Simulation summary

| formula | symmetry | case | observed | theory | result |
|---|---|---|---|---|---|
| AsAuSe2Y4 | #10 | - | - | r²SCAN | cell length a 7.133 Å; b lattice parameter 4.055 Å; c lattice constant 7.222 Å; crystal density 6.590 g/cm^3; mean nearest-neighbour distance 2.896 Å; angle between the a and c axes of the conventional cell 108.7 deg |
| HfCoGe | Pnma | +1% uniaxial strain along [010] | - | r²SCAN | cell length a 6.432 Å; b lattice parameter 3.927 Å; c lattice constant 7.095 Å; crystal density 11.49 g/cm^3; mean nearest-neighbour distance 2.495 Å; distance from hafnium to the closest atom in its first coordination shell 2.721 Å |
| antifluorite Mg2Si | - | uniaxial strain ε = +1.6% along [111] | unstrained Mg2Si (antifluorite, Fm-3m): density = 2 g/cm³; unstrained Mg2Si (fluorite, Fm-3m): a = 6.39 Å (X-ray powder diffraction) | r²SCAN | cell length a 6.351 Å; crystal density 1.989 g/cm^3; mean nearest-neighbour distance 2.740 Å; distance from silicon to the closest atom in its first coordination shell 2.740 Å; maximum distance from Si to its first-shell neighbors 2.780 Å; mean strain normal to the load axis -0.253 % |
| Mg2ZnBN3 | I4/mmm | - | - | GGA-PBEsol | cell length a 4.340 Å; c lattice constant 15.53 Å; crystal density 3.787 g/cm^3; mean nearest-neighbour distance 1.738 Å |
| CdHg3Mg4S2Se6 | #8 | uniaxial strain ε = -2% along [010] | - | HSE | cell length a 28.63 Å; b lattice parameter 4.168 Å; c lattice constant 7.430 Å; crystal density 5.232 g/cm^3; mean nearest-neighbour distance 2.559 Å; distance from sulfur to the closest atom in its first coordination shell 2.451 Å |
| CuHfPb | #62 | - | - | r²SCAN | cell length a 6.869 Å; b lattice parameter 4.000 Å; c lattice constant 8.452 Å; crystal density 12.85 g/cm^3; mean nearest-neighbour distance 2.685 Å |
| AlB2Ga2N5 | #44 | - | - | r²SCAN | cell length a 2.896 Å; b lattice parameter 14.47 Å; c lattice constant 4.209 Å; crystal density 4.859 g/cm^3; mean nearest-neighbour distance 1.693 Å; distance from gallium to the closest atom in its first coordination shell 1.904 Å |
| BaBiO3 | #221 | at p = 16 GPa | BaBiO3 (orthorhombic) at ambient pressure: density = 7.88 g/cm³ | r²SCAN | cell length a 4.227 Å; crystal density 8.672 g/cm^3; mean nearest-neighbour distance 2.288 Å; distance from oxygen to the closest atom in its first coordination shell 2.113 Å; maximum distance from O to its first-shell neighbors 2.113 Å; volume change -9.815 % |
| wurtzite PoZn | - | +2% (0001) biaxial strain | unstrained PoZn (sphalerite, F-43m): density = 7.2 g/cm³ | r²SCAN | cell length a 4.551 Å; c lattice constant 7.268 Å; crystal density 6.989 g/cm^3; mean nearest-neighbour distance 2.748 Å; distance from zinc to the closest atom in its first coordination shell 2.748 Å; maximum distance from Zn to its first-shell neighbors 2.773 Å |
| NO3Sr2Ta | #71 | +1.5% (001) biaxial strain | - | HSE | cell length a 4.064 Å; b lattice parameter 4.114 Å; c lattice constant 12.54 Å; crystal density 6.627 g/cm^3; mean nearest-neighbour distance 2.146 Å; distance from nitrogen to the closest atom in its first coordination shell 2.057 Å |
| GeSc2Te4 | #119 | - | - | r²SCAN | cell length a 5.908 Å; c lattice constant 11.72 Å; crystal density 5.465 g/cm^3; mean nearest-neighbour distance 2.909 Å |
| Cr2MoN2Nb | #99 | -0.5% (001) biaxial strain | - | r²SCAN | cell length a 2.967 Å; c lattice constant 7.325 Å; crystal density 8.260 g/cm^3; mean nearest-neighbour distance 2.058 Å; distance from nitrogen to the closest atom in its first coordination shell 1.981 Å; maximum distance from N to its first-shell neighbors 2.320 Å |